Simulation summary

DFT (PBEsol) predicts that a neutral scandium vacancy defect (VSc) (next to 3 Ga and 4 Si) in Sc4Ga3Si (space group Pmm2) (32-atom host supercell) has a DOS within ~0.4 eV of E_F of 0.738 states/eV per atom.
r2SCAN meta-GGA gives a (010)-oriented surface of La6Te3SeS2 (space group C2/m) (d_slab = 19.3 Å) a nearest-neighbor distance averaged over all atoms of 3.011 Å, a slab thickness between the outermost nuclei of 17.92 Å and a minimum nearest-neighbour distance of 2.897 Å.
SCAN+rVV10 gives selenium incorporated on the oxygen sublattice (SeO) (3-fold site) in ZnMn2SnO6 (space group R3) (1/24 substitution) a calculated HOMO-LUMO gap of 0.000 eV.
r²SCAN+SOC predicts that a (100)-oriented surface of TiVW (space group P4/nmm) (d_slab = 10.8 Å) has a work function φ of 3.8 eV.
r²SCAN+rVV10 predicts that a (010)-oriented surface of Mg2Nb2O7 (space group C2/m) (d_slab = 13.1 Å) has an electron affinity (EA) of 3.3 eV.
HSE12s predicts that a (11-20)-oriented surface of CuIrS2 (space group R-3m) (d_slab = 3.6 Å) (remark: doubtful: it includes the strain energy of another functional's geometry) has a surface energy γ of 1.1 J m⁻².
rVV10 predicts that Re2SSe3 (space group P-1) has an incompressibility of 54 GPa.
r2SCAN meta-GGA predicts that a neutral Pd-on-Ni antisite in WPdNi2Ge2 (space group P4mm) (24-atom cell) has a mean outward displacement of first-shell atoms from the defect site of 0.048 Å and a maximum host-atom displacement Δr_max of 0.111 Å.
SOGGA gives MgZr2Ti (space group P4/mmm) a DOS within ~0.4 eV of E_F of 0.951 states/eV per atom.
DFT (PBEsol) gives URuAl (space group P-62m) a DOS within ~0.4 eV of E_F of 1.752 states/eV per atom, a spin polarisation near the Fermi level of 40.97 % and a max. atomic spin moment m_s of 1.359 μB.
mBEEF predicts that Ba2AuP (space group R-3m) (remark: doubtful) has a hole effective mass m_h* harmonically averaged over directions of 1.471 m0.
HSEsol+SOC predicts that a (11-20)-oriented surface of MgScAu2Si2 (space group P-6m2) (d_slab = 4.2 Å) (remark: doubtful: it includes the strain energy of another functional's geometry) has a surface energy γ of 1.5 J m⁻².